At the rev-vdW-DF2 level, SiClI₃ adsorbed on Si-terminated IrSi(011) (axes b < a < c) (remark: some starts fell apart, so it may be short-lived) shows a change in zero-point energy upon adsorption of 0.01 eV, a net QTAIM charge on the adsorbate of 0.07 e, an adsorbate-induced work function change, one adsorbate per 1.57 nm² of -0.32 eV and a highest harmonic vibrational frequency of the adsorbate of 522 cm^-1.
At the rev-vdW-DF2 level, Zn(C₂H₅)(acac) on Mo(110) (acac: acetylacetonate) (remark: some starts fell apart, so it may be short-lived) shows a change in zero-point energy upon adsorption of -0.11 eV, a net QTAIM charge on the adsorbate of -1.26 e, an adsorbate-induced work function change, one adsorbate per 1.75 nm² of -0.51 eV and a highest harmonic vibrational frequency of the adsorbate of 3072 cm^-1.
According to rev-vdW-DF2, MoO2I adsorbed on Si-terminated hexagonal MoSi2(10-11) has a change in zero-point energy upon adsorption of 0.04 eV, a net QTAIM charge on the adsorbate of -1.77 e, an adsorbate-induced work function change, one adsorbate per 1.07 nm² of 0.04 eV and a highest harmonic vibrational frequency of the adsorbate of 620 cm^-1.
At the rev-vdW-DF2 level, AlH(CH3)2 adsorbed on Al-terminated Al3Ti(110) (remark: some starts fell apart, so it may be short-lived) shows a change in zero-point energy upon adsorption of 0.05 eV, a net QTAIM charge on the adsorbate of -1.11 e, an adsorbate-induced work function change, one adsorbate per 1.4 nm² of -0.07 eV and a highest harmonic vibrational frequency of the adsorbate of 3004 cm^-1.
According to rev-vdW-DF2, cyclo[C(CHCH3)CHCHCHCH] adsorbed on Al/Co-terminated CoAl(110) has a change in zero-point energy upon adsorption of 0 eV, a net QTAIM charge on the adsorbate of -0.87 e, an adsorbate-induced work function change, one adsorbate per 0.91 nm² of -1.02 eV and a highest harmonic vibrational frequency of the adsorbate of 3078 cm^-1.
According to rev-vdW-DF2, Al(C2H5)2(hfac) adsorbed on Al-terminated θ-CuAl2(001) (hfac: hexafluoroacetylacetonate) has a change in zero-point energy upon adsorption of -0.04 eV, a net QTAIM charge on the adsorbate of -1.88 e, an adsorbate-induced work function change, one adsorbate per 1.83 nm² of 0.30 eV and a highest harmonic vibrational frequency of the adsorbate of 3087 cm^-1.
At the rev-vdW-DF2 level, AlH₃(N(CH₃)₃) adsorbed on the Ir (111) facet shows a change in zero-point energy upon adsorption of 0.06 eV, a net QTAIM charge on the adsorbate of 1.43 e, an adsorbate-induced work function change, one adsorbate per 1.03 nm² of -2.84 eV and a highest harmonic vibrational frequency of the adsorbate of 3044 cm^-1.
According to rev-vdW-DF2, Al(acac)(CH₃)₂ on the Ru(10-11) surface (acac: acetylacetonate) has a change in zero-point energy upon adsorption of -0.05 eV, a net QTAIM charge on the adsorbate of -0.39 e, an adsorbate-induced work function change, one adsorbate per 1.59 nm² of -0.64 eV and a highest harmonic vibrational frequency of the adsorbate of 3065 cm^-1.
At the rev-vdW-DF2 level, SiCl2 adsorbed on Si-terminated C49-TiSi2(021) (axes a < c < b) shows a change in zero-point energy upon adsorption of 0.05 eV, a net QTAIM charge on the adsorbate of -0.19 e, an adsorbate-induced work function change, one adsorbate per 1.36 nm² of 0.17 eV and a highest harmonic vibrational frequency of the adsorbate of 490 cm^-1.
At the rev-vdW-DF2 level, surface-bound SiH₃CH₃ on silicon-terminated tetragonal WSi₂(112) shows a change in zero-point energy upon adsorption of 0.01 eV, a net QTAIM charge on the adsorbate of -0.03 e, an adsorbate-induced work function change, one adsorbate per 1.24 nm² of -0.08 eV and a highest harmonic vibrational frequency of the adsorbate of 3022 cm^-1.
According to rev-vdW-DF2, Zn(C2H5)(dmap) adsorbed on Cu(111) (dmap: 1-dimethylamino-2-propoxide) has a change in zero-point energy upon adsorption of -0.01 eV, a net QTAIM charge on the adsorbate of -0.07 e, an adsorbate-induced work function change, one adsorbate per 1.41 nm² of -1.06 eV and a highest harmonic vibrational frequency of the adsorbate of 3040 cm^-1.
At the rev-vdW-DF2 level, adsorbed SiClF₃ on Si-terminated CoSi₂(111) shows a change in zero-point energy upon adsorption of 0.02 eV, a net QTAIM charge on the adsorbate of -0.05 e, an adsorbate-induced work function change, one adsorbate per 1.12 nm² of 0.01 eV and a highest harmonic vibrational frequency of the adsorbate of 961 cm^-1.
According to rev-vdW-DF2, Al(N(CH3)2)2F adsorbed on Al-terminated γ-TiAl(110) has a change in zero-point energy upon adsorption of 0.04 eV, a net QTAIM charge on the adsorbate of -1.30 e, an adsorbate-induced work function change, one adsorbate per 1.37 nm² of -0.70 eV and a highest harmonic vibrational frequency of the adsorbate of 3032 cm^-1.
According to rev-vdW-DF2, tmeda adsorbed on Si-terminated NiSi2(111) (tmeda: tetramethylethylenediamine) has a change in zero-point energy upon adsorption of 0.1 eV, a net QTAIM charge on the adsorbate of 0.01 e, an adsorbate-induced work function change, one adsorbate per 1.15 nm² of -1.86 eV and a highest harmonic vibrational frequency of the adsorbate of 3035 cm^-1.
According to rev-vdW-DF2, NH₃ adsorbed on Si-terminated PtSi(011) (axes b < a < c) has a change in zero-point energy upon adsorption of 0.12 eV, a net QTAIM charge on the adsorbate of 0.03 e, an adsorbate-induced work function change, one adsorbate per 1.58 nm² of -0.80 eV and a highest harmonic vibrational frequency of the adsorbate of 3383 cm^-1.
According to rev-vdW-DF2, the AlClF₂ adsorbate on the Al/Rh-terminated RhAl(110) facet (remark: some starts fell apart, so it may be short-lived) has a change in zero-point energy upon adsorption of 0.02 eV, a net QTAIM charge on the adsorbate of -0.20 e, an adsorbate-induced work function change, one adsorbate per 1.01 nm² of 0.76 eV and a highest harmonic vibrational frequency of the adsorbate of 812 cm^-1.